Calculated properties

According to r²SCAN, V_{Sn}⁰ (6-fold site) in Sn2Ru3S2 in R-3m, no. 166 (simulation box of 28 atoms) has a density of states within about 0.4 eV of the Fermi level of 0.970 states/eV per atom.

According to GGA-PBEsol, Hf substituting for Cu in B2 PdCu in Pm-3m (12.5% Hf) has a density of states within about 0.4 eV of the Fermi level of 0.311 states/eV per atom.

According to GGA-PBEsol, a neutral Pt interstitial in La2VPt3Si4 in P-4m2 (30-atom cell) has a density of states within about 0.4 eV of the Fermi level of 0.519 states/eV per atom, a spin polarisation near the Fermi level of 4.03 %, a net spin moment of the cell of 0.959 μB and a largest spin moment on one atom of 0.855 μB.

At the GGA-PBEsol level, Ir_{Ti}⁰ in Al2CuNiIr2Ti2 in P-4m2, no. 115 (simulation box of 32 atoms) shows a density of states within about 0.4 eV of the Fermi level of 0.613 states/eV per atom.

According to LDA, Ru_{Co} (next to 10 Co and 2 Pd) in PdCo8 in I4/mmm, no. 139 (1 of 24 replaced) has a density of states within about 0.4 eV of the Fermi level of 1.352 states/eV per atom, a spin polarisation near the Fermi level of -34.57 % and a largest spin moment on one atom of 1.638 μB.

At the GGA-PBEsol level, Hf_{Sr} (site 1 of 2) in CuSr2Ba in R3m, no. 160 (1 of 14 replaced) shows a density of states within about 0.4 eV of the Fermi level of 1.083 states/eV per atom.

According to GGA-PBEsol, Pt_{Ge}⁰ (site 2 of 3) in Pt3NbCa2Ge4 in P-4m2, no. 115 (simulation box of 30 atoms) has a density of states within about 0.4 eV of the Fermi level of 0.510 states/eV per atom.

According to r2SCAN+D3(BJ), Ge substituting for Sn in Ba3SnN in Pm-3m (1 in 8) has a density of states within about 0.4 eV of the Fermi level of 1.167 states/eV per atom.

According to r2SCAN+D3(BJ), O_{i}⁰ in Zn4CaGe3 in P4/mmm, no. 123 (simulation box of 32 atoms) (remark: doubtful) has a density of states within about 0.4 eV of the Fermi level of 0.182 states/eV per atom.

According to vdW-DF-C09, a neutral H interstitial in IrPd3Ni4Si8 in Cm (32-atom cell) has a density of states within about 0.4 eV of the Fermi level of 0.298 states/eV per atom.

According to r2SCAN+SOC, a neutral S interstitial in Hf3PtS4Te4 in P2/m (24-atom cell) has a density of states within about 0.4 eV of the Fermi level of 0.231 states/eV per atom.

According to GAM, GaCu2AgS4 in Pmn2_1, no. 31 has a density of states within about 0.4 eV of the Fermi level of 0.715 states/eV per atom.

At the r²SCAN level, a neutral Fe vacancy (next to 4 Fe and 4 Ni) in Fe9PtNi2 in P4/mmm (24-atom cell) shows a density of states within about 0.4 eV of the Fermi level of 0.700 states/eV per atom, a spin polarisation near the Fermi level of -62.04 %, a net spin moment of the cell of 51.58 μB and a largest spin moment on one atom of 2.964 μB.

At the LDA level, Cu_{Zn} in Zn2Au3Ti in P4/mmm, no. 123 (1 of 8 replaced) shows a density of states within about 0.4 eV of the Fermi level of 0.614 states/eV per atom, a spin polarisation near the Fermi level of 1.74 %, a net spin moment of the cell of 2.291 μB and a largest spin moment on one atom of 0.425 μB.

According to OFR2, Ag substituting for Ir (12-fold site) in Y2HfIr3 in P4/mmm (1 in 27) (remark: doubtful) has a density of states within about 0.4 eV of the Fermi level of 0.466 states/eV per atom.

According to LDA, V_{Pt}⁰ (site 4 of 7) in Pt13Fe3 in Amm2, no. 38 (simulation box of 32 atoms) has a density of states within about 0.4 eV of the Fermi level of 1.095 states/eV per atom, a spin polarisation near the Fermi level of -14.98 %, a net spin moment of the cell of 25.54 μB and a largest spin moment on one atom of 3.205 μB.

At the N12 level, Si substituting for C in TiNbGaC in P-6m2 (25% Si) shows a density of states within about 0.4 eV of the Fermi level of 0.492 states/eV per atom.

According to LDA, Ag7Pd2 in P-62m, no. 189 has a density of states within about 0.4 eV of the Fermi level of 0.330 states/eV per atom.

According to rSCAN, a vanadium-on-molybdenum substitution in AlMo2TiC2 MAX phase (doped with 25% vanadium) has a density of states within about 0.4 eV of the Fermi level of 0.426 states/eV per atom.

According to MVS, Ba4GeP in P4/mmm, no. 123 (remark: doubtful: the average over energy may be far from the value at the Fermi level itself, and can even change the other way) has a density of states within about 0.4 eV of the Fermi level of 0.483 states/eV per atom.

At the HISS level, PtZnAg7 in Imm2 shows a density of states within about 0.4 eV of the Fermi level of 0.207 states/eV per atom and an energy of mixing from PtZn8 and PtAg8 in the I4/mmm structure of -12.21 meV/atom.

According to GGA-PBEsol, P_{N} (site 5 of 7) in TiZr3Hf3N7 in I4mm, no. 107 (doped with 14.3% phosphorus) has a density of states within about 0.4 eV of the Fermi level of 0.358 states/eV per atom.

According to r²SCAN, Zn_{Pd} in PdCoLa2C in P4/mmm, no. 123 (1 of 6 replaced) has a density of states within about 0.4 eV of the Fermi level of 0.518 states/eV per atom.

According to r2SCAN+SOC, V_{In}⁰ in GaInNb4C2 in P-6m2, no. 187 (simulation box of 32 atoms) has a density of states within about 0.4 eV of the Fermi level of 0.439 states/eV per atom.

According to r²SCAN, SnNi2Sr2Si3 in Cm, no. 8 has a density of states within about 0.4 eV of the Fermi level of 0.418 states/eV per atom, a shear modulus (Hill average) of 45.80 GPa, a Young's modulus (Hill average) of 115.6 GPa, a highest zone-centre vibration of the computed cell of 366.4 cm⁻¹, an energy of mixing from SrNiSi2 and SrNiSn2 in the Cmcm structure of 26.22 meV/atom and a Poisson's ratio (Hill average) of 0.262.

According to optB88-vdW, V2Ta Laves phase in Fd-3m, no. 227 has a density of states within about 0.4 eV of the Fermi level of 1.328 states/eV per atom.

According to HSE, B_{i}⁰ in In8NiMg2 in P4/mmm, no. 123 (simulation box of 33 atoms) has a density of states within about 0.4 eV of the Fermi level of 0.357 states/eV per atom.

At the LDA level, Mg_{Mo}⁰ in Mo2MgSi2 in P4/mbm, no. 127 (simulation box of 30 atoms) shows a density of states within about 0.4 eV of the Fermi level of 0.295 states/eV per atom.

According to GGA-PBEsol, Co substituting for Al in MnAl12 in Im-3 (4.17% Co) has a density of states within about 0.4 eV of the Fermi level of 0.462 states/eV per atom.

According to LDA, Sn_{Al} in AlZn2Ag4 in Cmmm, no. 65 (1 of 4 replaced) has a density of states within about 0.4 eV of the Fermi level of 0.277 states/eV per atom.

At the LDA level, a neutral Ti vacancy (site 2 of 3) in ZrTi5C6 in C2/m (36-atom cell) shows a density of states within about 0.4 eV of the Fermi level of 0.256 states/eV per atom.

At the GGA-PBEsol level, Cd_{Al} (site 1 of 2) in Al4Cu15Ag in P4/mmm, no. 123 (doped with 12.5% cadmium) shows a density of states within about 0.4 eV of the Fermi level of 0.297 states/eV per atom.